DFT results

Task: estimate the HSE06 with spin-orbit coupling result for orthorhombic Bi2Se3 [Pnma].
Answer: relative weight of the Rashba component in the HSE06 conduction-band-edge spin texture 0.00 %, ΔE_valley (VBM, HSE06) 0.000 meV and difference between the minimum direct gap and the fundamental gap (HSE06+SOC) 0.00 eV

Q: What does DFT-r2SCAN give for CoSe₄Sr₂ [#7]?
A: The maximum atomic magnetic moment μ_max is 2.28 μ_B, the saturation magnetic polarisation J_s is 0.01 T, the absolute spin polarisation at the Fermi level is 22 % and the energetic preference for ferromagnetism over the lowest-lying alternative ordering is -38 meV per magnetic atom.

Task: estimate the DFT-r2SCAN result for CaGe₂InRu [#129].
Answer: magnetic moment 0.00 μB per atom

Q: What does DFT-HSE06 give for Cu₃In₂O₆ [#12]?
A: The average volume per atom is 12.2 A^3/atom.

Q: What does diffusion Monte Carlo on cohesion (with LDA's fixed nodes, against r²SCAN+rVV10) give for BrI₃Zr₂ [#31]?
A: The DMC correction to E_coh is -0.07 eV atom⁻¹.

Q: What does DFT-PBEsol give for Y7Co5Ni12 [P-3m1]?
A: The formation energy from the elements is -0.33 eV atom⁻¹.

Task: estimate the DFT-r2SCAN result for Ga₃O₄ [#12].
Answer: D_calc 5.68 g/cm^3, ΔE vs. competing phases 35 meV per atom and energy of cohesion 4.80 eV atom⁻¹

Task: estimate the DFT-r2SCAN result for BaLaSbO5 [Pnma].
Answer: magnetic moment 0.00 μB per atom